low-cristobalite SiO2(101) (single-silanol coverage: 4.9 nm⁻²), band of the antisymmetric C-H stretch of CH3 bonded to C (one mode per cell) at the reacting site after the step Hf-O-H* + ZnEt2 → Hf-O-ZnEt* + C2H6 (earlier: HfCl4 binds at O-H and loses Cl as HCl, then H2O replaces the grafted group's Cl with OH, releasing HCl (three times)), 1.6 nm² supercell by DFT-PBEsol (remark: not checked against measurements; another conformer than in r2SCAN+rVV10; the product may have lower forms) → infrared intensity per cell for polarization perpendicular to the surface 0.5 km/mol